Pd/H/Si(100)-(2×1) (single Pd adatom, one H per dimer atom), including any reaction with the surface by HSE06+D3(BJ)//r2SCAN+rVV10 (remark: the same calculation in r2SCAN+rVV10 missed its lab check; an atom lies within the surface; it reacts with the surface, and a lower structure may well be missing) => adatom binding energy E<sub>b</sub>, free-atom reference (positive = bound) 3.63 eV